First-principles data

Within r2SCAN, CaAu8Zn2 in C2/m is found to have a bare Drude plasma energy of 5.36 eV, a smallest eigenvalue of the unscreened plasma frequency tensor of 4.61 eV, a plasmonic FOM (−Re ε/Im ε) at 633 nm of 0.87, a solar-weighted absorptance of an optically thick sample of 28 %, a daylight transmission at 10 nm thickness of 25 % and a width of the hyperbolic region of 0.00 eV.